Computed values

Compound; Symmetry; Case; Theory; Remark; Result; experimental value
GeMg2N4Si; Pmn21; -; PBEsol+D3(BJ); doubtful: it includes the strain energy of another functional's geometry; formation energy -1.1 eV/atom; -
AsCo2Sc5; Fmmm; neutral point defect V_Co, 32-atom supercell, referenced to the pure elements; MACE-MPA-0 (machine-learned potential); -; formation energy 1.2 eV; -
Ge3Si5; I-42m; point defect Ga_Ge (site 1 of 2), site fraction 1/12; DFT (r2SCAN); -; "lattice constant a 5.510 Å; lattice constant c 11.09 Å; mean distance from the doped site to its 4 nearest neighbours 2.398 Å; change in volume per atom 0.120 %"; -
Ga2AlB2P5; Cm; -; hybrid DFT (HSE06); -; calculated smallest direct gap 1.681 eV; -
AgAlBaH6; F-43m; point defect Ga_Al, site fraction 1/4; PET-OMat-S (machine-learned potential); -; substitution energy 0.8 eV; -
K2PbSnGeSe4; Cm; -; mBEEF; -; calculated band gap 1.1 eV; -
Ca3MnNiO6; R-3c; point defect Sn_Mn, site fraction 1/4; DFT (r2SCAN); not the ground state; "calculated widest gap near the Fermi level 2.296 eV; calculated gap between filled and empty levels 2.296 eV"; -
ErMg2 Laves phase; -; -; DFT (PBEsol); -; "lattice constant a 6.075 Å; lattice constant c 9.810 Å; density 4.574 g/cm³; mean distance to the nearest neighbour 3.166 Å; shortest distance between two atoms 2.978 Å"; a = 6, c = 9.7 Å (MgZn2 type (C14))
Bi3Ge2SbSe8; Pm; -; r2SCAN+rVV10; -; volume 27 Å³/atom; -
Sc3Ga2N5; -; (001) film, about 8 Å thick ({110} on the underlying cubic axes), with P for the outermost N; HISS+SOC; doubtful: this k-mesh is coarse for a metal; work function 4.4 eV; -
palmierite-type Ba3Nb2O8; -; point defect Er_Nb, site fraction 1/4; hybrid DFT (HSE06); doubtful; calculated widest gap near the Fermi level 4.148 eV; -
Al4CoRuTaTi; Pmm2; -; vdW-DF; -; calculated band gap 0.0 eV; -
Mo2Si8VW(010); Cmm2; 7.8 Å thick; PBEsol+DMFT; -; "largest lasting moment of a d shell in the paramagnet 0.413 μB; largest instantaneous moment of a d shell 1.844 μB; mass enhancement of the quasiparticles 1.180"; -
AgBiSr(010); Pnma; 9.9 Å thick; TASK; -; calculated smallest direct gap 0.546 eV; -
Mg5S3Te2; Immm; -; PET-OMat-S (machine-learned potential); -; elastic Debye temperature 385.5 K; -
In2SSe2; C2/m; sheet, number of layers: 2; rVV10; -; calculated smallest direct gap 1.032 eV; -
Ca6IrSr2(111); Fm-3m; 13.0 Å thick; optB88-vdW; doubtful: it includes the strain energy of another functional's geometry; surface energy 0.5 J/m2; -
Ta2W3Mo2; C2/m; -; AM05; -; density of states within about 0.4 eV of the Fermi level 0.541 states/eV per atom; -
AuHfIn(11-20); P-6m2; 11.7 Å thick; BEEF-vdW; -; density of states within about 0.2 eV of the Fermi level 0.765 states/eV per atom; -
Au2InSb(110); P4/mmm; 11.2 Å thick; rev-vdW-DF2; doubtful; work function 4.7 eV; -
Ba3Mg2Sr3; C2/m; -; DFT (r2SCAN); -; density of states within about 0.4 eV of the Fermi level 1.176 states/eV per atom; -
Cs2RbGaF6; Fm-3m; neutral Rb-on-Cs antisite, 40-atom cell, from the pure elements; BEEF-vdW; doubtful: it includes the strain energy of another functional's geometry; formation energy 0.0 eV; -
Al3As2Ga5Sb6; Pm; neutral point defect V_Al (next to 4 Sb), simulation box of 32 atoms; DFT (r2SCAN); doubtful: the k-mesh, or the interpolation on it, may be too coarse; "mean outward shift of the defect site's first shell of neighbours -0.246 Å; largest shift of a host atom 0.274 Å"; -
Zr4AlAs; P4/mcc; (101) surface, 8.4 Å film; HISS; -; work function 3.5 eV; -